LDA predicts that Li/P co-substituted wurtzite AlN with cation-site fractions of 4.17% Li and 4.17% P (stress-free, Al44Li2P2N48 SQS supercell, one configuration) has a low-frequency dielectric constant for E ⊥ c, clamped cell of 8.37 and a static dielectric tensor component ε33 at fixed strain of 10.01.

GGA-PBEsol predicts that wurtzite AlN with Ca on 8.33% of the cation sites and Zr on 8.33% of the cation sites ((0001) film at -2% biaxial strain, one quasi-random Al40Ca4Zr4N48 cell) (remark: not checked against measurements) has a low-frequency dielectric constant for E ⊥ c, clamped cell of 9.38 and a static dielectric tensor component ε33 at fixed strain of 11.51.

r²SCAN gives Gd-doped wurtzite Al0.75Sc0.25N with Gd on 16.7% of cation sites (stress-free, Al28Sc12Gd8N48 SQS supercell, one configuration) a low-frequency dielectric constant for E ⊥ c, clamped cell of 10.60 and a static dielectric tensor component ε33 at fixed strain of 14.34.

r²SCAN gives Sc-doped wurtzite GaN with Sc on 50% of cation sites ((0001) thin film under +1% biaxial strain, one quasirandom Ga24Sc24N48 supercell) (remark: not checked against measurements) a low-frequency dielectric constant for E ⊥ c, clamped cell of 11.38 and a static dielectric tensor component ε33 at fixed strain of 16.75.